Computed values

BaCaCdPAs (space group Cmc2_1), (100)-oriented surface, slab thickness = 8.7 Å by HSE12s (remark: doubtful: it includes the strain energy of another functional's geometry) → specific surface energy 0.86 J m⁻²
AgCu (space group P4/nmm), (100) surface, 8.5 Å film by PBEsol → specific surface energy 1.44 J m⁻²
Ru2CoNi2Al5 (space group P4mm), (110)-oriented surface, slab thickness = 8.3 Å by r2SCAN+rVV10 (remark: doubtful: it includes the strain energy of another functional's geometry) → specific surface energy 2.39 J m⁻²
Sr3In4Ga2 (space group C2/m), (010)-oriented surface, slab thickness = 7.3 Å by PBEsol → specific surface energy 0.76 J m⁻²